Computed values

With HSE06 hybrid DFT, we obtain for InBiTa2O8 in P-1 (-1.6% biaxial strain in the (001) plane) a computed band gap E<sub>g</sub> of 4.5 eV.

With DFT (PBEsol), we obtain for TaAg in C2/m, No. 12 a computed band gap E<sub>g</sub> of 0.0 eV.